Simulation summary

Q: What does DFT (r2SCAN) give for rutile VO2 [P42/mnm] (+0.75% uniaxial strain along [110])?
A: The lattice constant a is 4.562 Å, the lattice constant c is 2.829 Å, the density is 4.677 g/cm³, the mean distance to the nearest neighbour is 1.914 Å, the shortest distance from O to its first shell of neighbours is 1.911 Å and the longest distance from O to its first shell of neighbours is 1.945 Å.
In experiments on unstrained VO2 (VO2 (R), rutile, P42/mnm), a = 4.53, c = 2.869 Å (polycrystal). In experiments on unstrained VO2 (tetragonal, P42/mnm), the density is 4.65 g/cm³ (theoretical density).